chalcopyrite silver indium sulfide (I-42d, #122), +4.5% shear strain between [100] and [001] by OFR2 => theoretical lowest direct bandgap 0.462 eV; vs expt.: unstrained AgInS2 (chalcopyrite, I-42d): band gap = 1.87 eV (direct)
ScGaN2 (Cmmm) by HSE06 => theoretical lowest direct bandgap 2.232 eV
Ba2MgSe3 (Immm, #71) by HSE06 => theoretical lowest direct bandgap 2.893 eV, median optical excitation energy 6.534 eV
Ag3AuSeTe (R3, #146), +1.6% biaxial strain in the (0001) plane by HSE06 => theoretical lowest direct bandgap 1.565 eV, elastic strain energy 3.022 meV per atom, mean in-plane stress σ_∥ (positive = tensile) 1.182 GPa
ordered Sn0.2Si0.8C (P3m1, #156) by HSE06 => theoretical lowest direct bandgap 3.155 eV
BaGeLi2S2Se2 (Fmm2, #42) by r²SCAN => theoretical lowest direct bandgap 2.194 eV
Cd2HgSSe2 (P3m1, #156) by HISS+SOC => theoretical lowest direct bandgap 1.126 eV, hole effective mass (harmonic mean over directions) 0.216 m_0
Al5AsP2Sb2 (R3m, #160), -1% biaxial strain in the (0001) plane by HISS+SOC => theoretical lowest direct bandgap 1.384 eV, elastic strain energy 2.502 meV per atom, mean in-plane stress σ_∥ (positive = tensile) -1.694 GPa
Sr3La4O9 (R3) by HSE06 => theoretical lowest direct bandgap 4.685 eV
AlAs2B2P (Imm2, #44), -2% uniaxial strain along [010] by evGW0@r2SCAN => theoretical lowest direct bandgap 2.084 eV
Si2N2O (Cmc21), -0.5% uniaxial strain along [001] by HSE06 => theoretical lowest direct bandgap 6.602 eV
C7Ge5Ti2 (R3m, #160), -1.2% biaxial strain in the (0001) plane by GFN1-xTB (tight binding) => theoretical lowest direct bandgap 1.282 eV